DFT results

1. AlSiCN [P3m1]: a learned potential, at 300 K with vibrations, on a structure that the potential relaxed and DFT didn't mean atomic volume at room temperature from a machine-learned force field with lattice vibrations 10.42 A^3/atom